DFT results

VASP (PBEsol with hybrid band edges) predicts that ZnTe, doped with 10^18.25 cm⁻³ P, grown at 550 °C with anion share 0.45 has a log10 of the holes per cm³ of 18.10, a log10 of the compensating charge per cm³ of 14.46 and a supersaturation of 0.144 eV.

HSE (33% exact exchange) defect energies in mass action gives SnO grown at 270 °C (anion share 1) with Na at a doping level of 10^19.7 cm⁻³ a log10 of the holes per cm³ of 19.61 and a log10 of the compensating charge per cm³ of 13.99.

VASP (PBEsol) predicts that cadmium-doped InAs containing 47 mol% GaAs, with a dopant concentration of 10^18.45 cm⁻³, after growth in 10^−1 bar of hydrogen at 600 °C and anion share 0.2 followed by annealing at 400 °C has a log10 of the holes per cm³ of 18.53, an acceptor level of 0.0203 eV and a supersaturation of -0.188 eV.

VASP (PBEsol with hybrid band edges) predicts that Al-doped 4H-SiC (10^18 cm⁻³) grown at 1800 °C with an anion share of 0.8 has a log10 of the holes per cm³ of 15.88, a log10 of the compensating charge per cm³ of 13.92, a log10 of the solubility per cm³ of 19.77 and a supersaturation of -1.27 eV.

Our DFT code (r2SCAN) predicts that InSe grown at 650 °C (anion share 0.6) with Cd at a doping level of 10^18 cm⁻³ has a log10 of the holes per cm³ of 17.77, an acceptor level of 0.0587 eV, a log10 of the compensating charge per cm³ of 16.39 and a supersaturation of -0.0738 eV.

Our DFT code (r2SCAN) predicts that BP grown at 1100 °C (anion share 0.5) with Be at a doping level of 10^19.6 cm⁻³ has a log10 of the holes per cm³ of 19.60, an acceptor level of 0.0727 eV, a log10 of the solubility per cm³ of 19.13 and a supersaturation of 0.247 eV.

VASP (PBEsol with hybrid band edges) predicts that GaAs grown at 1000 °C (anion share 0) with Cd at a doping level of 10^20.45 cm⁻³ has a log10 of the holes per cm³ of 19.80, an acceptor level of 0.0272 eV and a supersaturation of 0.684 eV.

VASP (PBEsol with hybrid band edges) gives GaSb grown in a hydrogen ambient (10^−3 bar, 675 °C, anion share 0.85) with Zn at a doping level of 10^18.6 cm⁻³ and given a post-growth anneal at 400 °C a log10 of the holes per cm³ of 18.63, an acceptor level of 0.0107 eV and a supersaturation of -0.825 eV.

Our DFT code (r2SCAN) predicts that GaSe, doped with 10^17.9 cm⁻³ Zn, grown at 900 °C with anion share 0.7 has a log10 of the holes per cm³ of 17.22 and a supersaturation of -0.362 eV.

VASP (PBEsol with hybrid band edges) predicts that arsenic-doped ZnTe with a dopant concentration of 10^16.65 cm⁻³, grown at 1000 °C with anion share 0.2 and a hydrogen partial pressure of 10^0 bar has a log10 of the holes per cm³ of 17.14, an acceptor level of 0.0495 eV, a log10 of the solubility per cm³ of 19.59 and a supersaturation of -1.30 eV.

VASP (PBEsol with hybrid band edges) gives CuGaSe2, doped with 10^17.2 cm⁻³ Li, grown at 900 °C with anion share 1 and copper share 1 a log10 of the holes per cm³ of 18.48, a log10 of the compensating charge per cm³ of 20.46 and a supersaturation of -1.09 eV.

HSE (25% exact exchange in Si, 33% in Ge) defect energies in mass action predicts that Ge, doped with 10^20.08 cm⁻³ Ga, grown at 825 °C has a log10 of the holes per cm³ of 20.08 and a supersaturation of -0.404 eV.

VASP (PBEsol with hybrid band edges) predicts that GaAs grown in a hydrogen ambient (10^−1 bar, 720 °C, anion share 0.4) with Mg at a doping level of 10^17.35 cm⁻³ and given a post-growth anneal at 550 °C has a log10 of the holes per cm³ of 17.32, a log10 of the compensating charge per cm³ of 12.83 and a supersaturation of -0.388 eV.

VASP (PBEsol with hybrid band edges) predicts that GaAs grown in a hydrogen ambient (10^−1 bar, 900 °C, anion share 0.5) with Be at a doping level of 10^20.7 cm⁻³ and given a post-growth anneal at 400 °C has a log10 of the holes per cm³ of 20.21, a log10 of the compensating charge per cm³ of 20.08 and a supersaturation of 0.105 eV.

Our DFT code (r2SCAN) predicts that SnS grown at 450 °C (anion share 1) with Li at a doping level of 10^19.6 cm⁻³ has a log10 of the holes per cm³ of 19.98, a log10 of the compensating charge per cm³ of 12.84 and a supersaturation of -0.252 eV.

HSE06 defect energies with mass action predicts that WSe2 with 30% WS2, doped with 10^19.2 cm⁻³ Nb, grown at 650 °C with anion share 0.7 has a log10 of the holes per cm³ of 18.26 and a supersaturation of -0.599 eV.

VASP (PBEsol with hybrid band edges) predicts that WS2 grown at 900 °C (anion share 0.4) with Nb at a doping level of 10^20 cm⁻³ has a log10 of the holes per cm³ of 18.94, an acceptor level of 0.186 eV, a log10 of the solubility per cm³ of 20.28 and a supersaturation of -0.169 eV.

HSE (33% exact exchange) defect energies in mass action predicts that GaAs doped to 10^20.7 atoms/cm³ with zinc and to 10^17.3 atoms/cm³ with sulfur (grown at 1000 °C, anion share 0.68) has a log10 of the holes per cm³ of 20.52, a log10 of the compensating charge per cm³ of 19.86, a log10 of the solubility per cm³ of 20.34 and a supersaturation of 0.143 eV.

VASP (PBEsol) gives ZnSe grown in a hydrogen ambient (10^0 bar, 550 °C, anion share 0) with N at a doping level of 10^16.5 cm⁻³ and given a post-growth anneal at 550 °C a log10 of the holes per cm³ of 16.47 and an acceptor level of 0.0820 eV.

HSE06 defect energies with mass action gives MoTe2, doped with 10^19.5 cm⁻³ Nb, grown at 800 °C with anion share 0.8 a log10 of the holes per cm³ of 18.93 and a supersaturation of -0.581 eV.

HSE06 defect energies with mass action predicts that WSe2 grown in a hydrogen ambient (10^−3.5 bar, 900 °C, anion share 0.3) with Nb at a doping level of 10^19.85 cm⁻³ and given a post-growth anneal at 425 °C has a log10 of the holes per cm³ of 19.07, a log10 of the solubility per cm³ of 20.89 and a supersaturation of -0.636 eV.

VASP (PBEsol) gives GaP grown in a hydrogen ambient (10^−4 bar, 1000 °C, anion share 0.85) with Mg at a doping level of 10^18 cm⁻³ and given a post-growth anneal at 600 °C a log10 of the holes per cm³ of 17.91, a log10 of the solubility per cm³ of 19.14 and a supersaturation of -0.431 eV.

VASP (PBEsol) gives Si:Ga ([Ga] = 10^20.25 cm⁻³) grown at 900 °C a log10 of the holes per cm³ of 20.25 and a log10 of the compensating charge per cm³ of 14.42.

Our DFT code (r2SCAN) predicts that Cu2O grown at 1100 °C (anion share 0.65) with Mg at a doping level of 10^20.5 cm⁻³ has a log10 of the holes per cm³ of 20.40 and an acceptor level of 0.145 eV.

HSE (33% exact exchange) defect energies with mass action gives a solid solution of 46% CuGaSe2 in CuGaS2, grown at 950 °C at anion share 1 and copper share 1 and doped with 10^20.5 Zn atoms/cm³ plus 10^20.25 Ge atoms/cm³ a log10 of the holes per cm³ of 19.65, a log10 of the solubility per cm³ of 20.85 and a supersaturation of -0.125 eV.

Our DFT code (r2SCAN) gives lithium-doped ZnTe containing 3 mol% MgTe, with a dopant concentration of 10^18.3 cm⁻³, after growth in 10^0 bar of hydrogen at 800 °C and anion share 0.55 followed by annealing at 450 °C a log10 of the holes per cm³ of 18.24 and a supersaturation of -0.614 eV.

VASP (PBEsol with hybrid band edges) predicts that zinc-doped GaSb containing 20 mol% GaAs, with a dopant concentration of 10^18.2 cm⁻³, grown at 450 °C and anion share 0.3 has a log10 of the holes per cm³ of 18.20, a log10 of the compensating charge per cm³ of 12.75 and a supersaturation of -0.466 eV.

VASP (PBEsol) predicts that CuGaS2–CuAlS2 alloy (39% CuAlS2) doped with Zn to 10^19 cm⁻³ and grown at 400 °C at anion share 1 and copper share 1 has a log10 of the holes per cm³ of 20.13, a log10 of the compensating charge per cm³ of 16.36 and a supersaturation of -0.211 eV.

VASP (PBEsol with hybrid band edges) gives CuI, doped with 10^16 cm⁻³ O, grown at 350 °C with anion share 0.7 a log10 of the holes per cm³ of 19.07, an acceptor level of 0.391 eV, a log10 of the compensating charge per cm³ of 18.17, a log10 of the solubility per cm³ of 19.52 and a supersaturation of -0.557 eV.

Our DFT code (r2SCAN) gives beryllium-doped BAs containing 15 mol% BP, with a dopant concentration of 10^18.65 cm⁻³, after growth in 10^−2 bar of hydrogen at 900 °C and anion share 0.5 followed by annealing at 900 °C a log10 of the holes per cm³ of 18.58, an acceptor level of 0.0503 eV, a log10 of the solubility per cm³ of 19.40 and a supersaturation of -0.341 eV.

VASP (PBEsol with hybrid band edges) predicts that SnSe grown at 700 °C (anion share 1) with Na at a doping level of 10^19.45 cm⁻³ has a log10 of the holes per cm³ of 19.83, a log10 of the compensating charge per cm³ of 16.03, a log10 of the solubility per cm³ of 20.44 and a supersaturation of -0.359 eV.

VASP (PBEsol with hybrid band edges) predicts that GeSi grown at 900 °C with 40% Si and B doping of 10^17.2 cm⁻³ has a log10 of the holes per cm³ of 17.18 and a supersaturation of -0.605 eV.